O diffusion into the Ir(111) surface, O coverage 1.7 × 10¹⁴ cm⁻², on-surface → subsurface (to 2.15 Å depth), lowest-energy site for each
functional: r2SCAN+rVV10 + harmonic transition-state theory on rescaled rev-vdW-DF2 geometries and vibrations
log10 of the rate constant in s⁻¹ (200 °C): -20.1
log10 of the rate constant in s⁻¹ (300 °C): -14.4
log10 of the rate constant in s⁻¹ (400 °C): -10.4

CsCl-type NiAl Σ3 (112)[1-10] symmetric tilt boundary with Ta replacing Ni, 1.24 solute atoms/nm²
functional: RPBE
remark: not checked against measurements
segregation energy from the same sort of site in bulk NiAl (negative if bound) (most stable site): -0.82 eV

dissociative attachment of a free electron to CoFCl (gas phase, products CoF⁻ and Cl)
functional: ωB97M-V//ωB97X-D3(BJ)
remark: not checked against measurements
thermochemical threshold energy at 0 K: 2.84 eV

alpha-aluminium oxide, iridium at an interstitial site, net spin moment: 1 μB for charge 0, 0 μB for charge -1, metastable defect configuration for charge 0
functional: HISS
remark: one charge is never the lowest (negative U)
mass-weighted displacement ΔQ between the charge states (0/-1): 6.13 amu^½ Å
largest displacement of an atom between the charge states (0/-1): 0.41 Å

α-cristobalite SiO2(101) with 4.9 single silanols per nm², etch step (*O)2HfF2 + HCl(g) → (*O)HfClF2···*OH (HCl adding across the Hf-O back bond; once the site has reacted with 1 HF; Hf in place of the reacting Si atom; the site also has a dative bond to *OH), 1.63 nm² cell
functional: HSE06-D3(BJ)//r2SCAN+rVV10
computed gap of the thin slab with its surface states (before the step): 7.62 eV
highest occupied level of the slab (before the step, relative to vacuum): -9.23 eV
lowest unoccupied level of the slab (before the step, relative to vacuum): -1.62 eV
computed gap of the thin slab with its surface states (at the transition state): 7.66 eV
computed gap of the thin slab with its surface states (with the products adsorbed): 7.16 eV

copper (space group Fm-3m), compressive loading in the [110] direction, uniaxial stress state
functional: DFT-r2SCAN
strain energy (at 0.8% compressive strain): 0.4 meV/atom
strain energy (at 2% compressive strain): 2.6 meV/atom
strain energy (at 4% compressive strain): 11.6 meV/atom
strain energy (at 6% compressive strain): 29.3 meV/atom

isolated Ta adatom on Co(0001) at an A step (square microfacet)
functional: transition-state theory on r2SCAN+rVV10 with RPBE's prefactor
remark: this method missed its lab check on barriers
rate per path of hopping along the step's foot (25 °C): 6.8e+07 s⁻¹
rate per path of hopping along the step's foot (100 °C): 5.5e+08 s⁻¹
rate per path of hopping along the step's foot (250 °C): 5.9e+09 s⁻¹
rate per path of hopping along the step's foot (400 °C): 2.2e+10 s⁻¹

*CH2CCH → *CHCCH + *H over Rh(211)
functional: harmonic transition-state theory on rev-vdW-DF2
remark: this method missed its lab check on barriers
log10 of the forward rate constant in s⁻¹ (200 °C): 8.4
log10 of the forward rate constant in s⁻¹ (300 °C): 9.2
log10 of the forward rate constant in s⁻¹ (400 °C): 9.9
log10 of the backward rate constant in s⁻¹ (300 °C, per site at unit coverages): 6.8

gas-phase ion-pair formation e⁻ + BMe2F → BMe2⁺ + F⁻ + e⁻
functional: B2GP-PLYP-D3(BJ)//ωB97X-D3(BJ)
remark: not checked against measurements
thermochemical threshold energy at 0 K: 9.89 eV

an O vacancy with added 2 H near the interface of amorphous Al2O3 on amorphous InGaZn4O7, 1.0 Å into the amorphous InGaZn4O7 from interface 1
functional: HISS
remark: one site in one model; one charge is only metastable; the same calculation in HSE06 missed its lab check
transition level above valence band of amorphous InGaZn4O7 (+2/+1): 5.71 eV

clean Mo(110), reaction Si(nBu)(OH)3 → C4H11O3Si* + H* (by O-H scission; Si(nBu)(OH)3 = butyltrihydroxysilane), 1.12 nm² of surface per supercell
functional: rev-vdW-DF2//r2SCAN+rVV10
remark: not checked against measurements
reaction energy (from the separated reactants to the adsorbed products, with the surface annealed): -3.15 eV

GaN in the P63mc structure containing 9.2×10²⁰ silicon impurities per cubic centimeter on 2.08% of the gallium lattice positions, periodically doped with neutral impurities, r2SCAN cell parameters from before doping, excluding SOC
functional: HSE06 on r2SCAN geometries
remark: not checked against measurements
band velocity relative to the undoped band's (corrected for the array's band folding, at the Fermi surface): 1.01
spectral weight kept by the unfolded band (at the Fermi surface): 99 %
share of the band on Si (at the Fermi surface): 0.5 %
share of the band on the replaced atom before doping (at the Fermi surface): 0.7 %

the reaction Ru(CH3C(CH)C(CH2)CH3)(CO)3* → Ru(CO)3* + CH3C(CH)C(CH2)CH3* on Ru(10-15)
functional: harmonic transition-state theory on optB88-vdW//rev-vdW-DF2
remark: the same calculation in rev-vdW-DF2 missed its lab check on barriers
log10 of the forward rate constant in s⁻¹ (200 °C): 8.1
log10 of the forward rate constant in s⁻¹ (300 °C): 8.9
log10 of the forward rate constant in s⁻¹ (400 °C): 9.5
log10 of the backward rate constant in s⁻¹ (300 °C, per site at unit coverages): 8.3

amorphous In-Ga-Zn oxide (In:Ga:Zn = 4:2:3), Ga atom (neighbours O at 1.85, 1.85 and 1.89 Å; H at 1.60 Å; nearest metal Zn at 2.89 Å; 1.6 Å from the defect) at interstitial H (charge -1; as H on metal; nearest metals Ga at 1.6 Å, Zn at 2.0 Å, In at 2.7 Å, Zn at 3.0 Å and Zn at 3.3 Å)
functional: DFT-r2SCAN
remark: such values missed their lab check; a learned potential made the glass; usually not the lowest form at this charge; the sign means little, as η is near 1
quadrupole coupling C_Q of ⁷¹Ga: 26.4 MHz
field-gradient asymmetry η: 0.92

gas-phase reaction HF + Si(OCH3)(OSiH3)3 → Si(OH)(OSiH3)3 + CH3F, second reactant: a molecular model of a methoxy group; surface modeled: silica
functional: transition-state theory with Eckart tunneling on ωB97M-V//ωB97X-D3(BJ)
remark: not checked against measurements
log10 of the rate constant in cm³ molecule⁻¹ s⁻¹ (100 °C, high-pressure limit): -49.4
log10 of the rate constant in cm³ molecule⁻¹ s⁻¹ (200 °C, high-pressure limit): -41.9
log10 of the rate constant in cm³ molecule⁻¹ s⁻¹ (300 °C, high-pressure limit): -36.9
log10 of the rate constant in cm³ molecule⁻¹ s⁻¹ (400 °C, high-pressure limit): -33.4

HCHO/hydroxylated m-ZrO2(-111), bridging OH density 4.5 nm⁻², coverage 0.75 × 10¹⁴ cm⁻², molecular state
functional: ωB97M-V//r2SCAN+rVV10
remark: not checked against measurements; a bond of the surface opens
adsorption energy (negative if bound): -1.46 eV

substrate-free HfO2 film with a thickness of 8 cation layers, cut parallel to the (011) plane of the polar Pca21 crystal, polar axis c, positive face has 1 O swapped out for N and negative face gains an equal number of H⁺ per 37 Å² cell
functional: r2SCAN+rVV10
remark: not checked against measurements
effective coordination number in cation layer 7 (counted from the polarization's positive face): 6.9
effective coordination number in cation layer 8 (counted from the polarization's positive face): 5.3

gaseous CH3CHCH2, p = 10 Pa, p(N2) = 100 Pa
functional: unimolecular rate theory on ωB97M-V//PBE0-D3(BJ)
remark: this method missed its lab check on main-group rates; faster routes may be missing
log10 of an upper bound on the total one-step unimolecular decomposition rate in s⁻¹ (100 °C): -34.7
log10 of an upper bound on the total one-step unimolecular decomposition rate in s⁻¹ (200 °C): -23.9
log10 of an upper bound on the total one-step unimolecular decomposition rate in s⁻¹ (300 °C): -16.9
log10 of an upper bound on the total one-step unimolecular decomposition rate in s⁻¹ (400 °C): -11.9
temperature at which an upper bound on the total one-step unimolecular decomposition rate reaches 0.01 s⁻¹: 765 °C

3R-molybdenum(IV) sulfide, silicon at an interstitial site
functional: r2SCAN+rVV10 with HSE06 band edges
remark: a lower state may be missing
zero phonon line (hole capture at charge 0): 1.04 eV
relaxation energy (hole capture at charge 0): 0.46 eV
mean phonon energy (hole capture at charge 0): 18 meV
lower bound on the Huang Rhys factor (hole capture at charge 0): 25.1
classical barrier to nonradiative capture (hole capture at charge 0): 0.18 eV
emission width at 300 K (hole capture at charge 0): 0.37 eV

isolated neutral K–Re diatomic system, pair potential normalized to the Coulomb repulsion of the bare nuclei, lowest electronic state obtained
functional: scalar-relativistic r2SCAN
remark: not checked against measurements
screening function (0.7 Å apart): 0.0210
screening function (0.8 Å apart): 0.0144
screening function (0.9 Å apart): 0.00997

amorphous InGaZnO4 of low density (4.75 g/cm³), O atom (bonded to 2 In and 2 Zn; 2.76 Å from the defect) at an O vacancy (charge 0; the missing O was bonded to 3 In; nearest metals In at 1.7 Å, In at 1.9 Å, In at 2.0 Å, Zn at 3.1 Å and Zn at 3.4 Å)
functional: DFT-r2SCAN
remark: not checked against measurements; a learned potential made the glass; with the core hole its sign may differ
initial-state O 1s binding-energy shift (relative to its element's mean in the defect-free film): -0.34 eV
initial-state O 1s binding-energy shift (relative to the same atom without the defect): -0.03 eV

(0001) surface of β-Si3N4 with 6.0 OH and 6.0 NH groups per square nanometre, reaction O-H* + Ru(tmm)(CO)3 → O-Ru(CO)3(tmm·H)* (Ru(tmm)(CO)3 = tricarbonyl(trimethylenemethane)ruthenium) at a full inhibitor layer of bis(dimethylamino)dimethylsilane (bound by SiMe2(NMe2)2 + H* → SiC4H12N* + C2H7N; 2.0 per nm²), less one molecule per cell,, 10 Pa gas pressure, 1.50 nm² cell
functional: transition-state theory on optB88-vdW//r2SCAN+rVV10
remark: not checked against measurements; the product can fall back, so it assumes a further step that takes 1 s; the slab has a lower form; with estimated vibrations
log10 of the net rate per site in s⁻¹, ignoring competing reactions (150 °C): -7.2
log10 of the net rate per site in s⁻¹, ignoring competing reactions (250 °C): -8.4
log10 of the net rate per site in s⁻¹, ignoring competing reactions (350 °C): -9.3

HCl adsorbed on the clean adatom–rest-atom reconstructed Si(111)-(2×2) surface, coverage 0.65 × 10¹⁴ cm⁻², molecular state
functional: r2SCAN+rVV10
remark: at best metastable, as a reacted form is lower in r2SCAN+rVV10
net Bader charge on the adsorbate: -0.20 e
vacuum level shift on adsorption: 0.35 eV

reaction of adsorbed AlBr with adsorbed H to form adsorbed Al and adsorbed HBr on Al-terminated Al3Ta(110)
functional: harmonic transition-state theory on RPBE//rev-vdW-DF2
remark: the surface itself rearranges; only an estimate, as no saddle converged
log10 of the forward rate constant in s⁻¹ (200 °C, per site at unit coverages): 3.5
log10 of the forward rate constant in s⁻¹ (300 °C, per site at unit coverages): 5.5
log10 of the forward rate constant in s⁻¹ (400 °C, per site at unit coverages): 6.8